Calculated properties

formula; symmetry; method; average distance between F and its 2 nearest neighbours [Å]; average distance between H and its 2 nearest neighbours [Å]
Cs2LiGaH5F; Cm; DFT-PBEsol; 2.223; 1.905